When Al2Pd8Sc (Immm) is calculated with r2SCAN meta-GGA, the lightness in the CIE L*a*b* color space is 79, the CIELAB a* is 3, the CIELAB b* (+ yellow, − blue) is -2 and the C* value in CIELAB color space is 3.
We ran r2SCAN meta-GGA on AgSnTi6 (P-6m2) and found that its 11 component of the elastic stiffness tensor in Voigt notation is 165 GPa, its 12 component of the elastic stiffness tensor in Voigt notation is 105 GPa, its 13 component of the elastic stiffness tensor in Voigt notation is 61.1 GPa, its 33 component of the elastic stiffness tensor in Voigt notation is 208 GPa and its 44 component of the elastic stiffness tensor in Voigt notation is 37.6 GPa.
When BaCoO5Tm2 (Pnma) is calculated with r²SCAN+U, the 5p orbital population per Ba atom (occupied states) is 5.8, the centre of gravity of the occupied Ba 5p states with respect to the top of the valence band is -11.54 eV, the 5d orbital population per Tm atom (occupied states) is 1.3, the centre of gravity of the occupied Tm 5d states with respect to the top of the valence band is -3.26 eV, the 3d orbital population per Co atom (occupied states) is 7.2 and the centre of gravity of the occupied Co 3d states with respect to the top of the valence band is -2.93 eV.
We ran r²SCAN+rVV10 on SnGe2Se6 (C2/c) and found that its formation energy from the elements is -0.29 eV per atom.
When Ag5MgO6Sb (P-31c) is calculated with r2SCAN meta-GGA, the energy above hull (E_hull) is 0.0 meV per atom, the cohesive energy of the solid is 3.77 eV per atom, the mass density is 7.49 g/cm³ and the heat of formation with spin-orbit effects included is -1.024 eV per atom.
When C6H16Cu2F4N2O6P2 (P2_1/c) is calculated with r²SCAN+rVV10, the Vzz(N) is 2.48 ×10²¹ V/m², the ηQ(N) is 0.13, the size of the N NMR quadrupolar coupling CQ is 1.23 MHz, the highest pure quadrupole resonance frequency of nitrogen is 0.960 MHz, the Vzz(Cu) is -15.2 ×10²¹ V/m² and the ηQ(Cu) is 0.01.
When PbBi2Ta2O9 (Cmcm) is calculated with r2SCAN meta-GGA, the formation energy from the elements is -2.26 eV per atom.
When Co3CuNi2S8 (R3m) is calculated with r2SCAN meta-GGA (remark: metallic, and in good metals electrons carry most of the heat), the Pugh's ductility index (B/G) is 2.21, the compressional wave velocity is 6.00 km s⁻¹, the transverse speed of sound is 3.19 km s⁻¹, the average sound velocity is 3.56 km s⁻¹, the Debye temperature θD is 432 K and the amorphous limit of the lattice thermal conductivity is 1.1 W/(m K).